Computed values

compound & space group & case & functional & result \\
\hline
PaCu2Ga2 & P4/nmm & - & r2SCAN-L & volume per atom 17 Å3/atom \\
Cu2InBS4 & I-42m & elements: metals & r2SCAN & formation energy E_f of the most favorable swap defect between two different elements 1.09 eV \\
Mg2Cd3Se5 & I-4m2 & - & r2SCAN+rVV10 & relative area of the {001} form in the equilibrium morphology 4.1 % \\
ZnInAlTe4 & I-4 & - & an optimally tuned hybrid with spin-orbit coupling & calculated band gap Eg 1.9 eV \\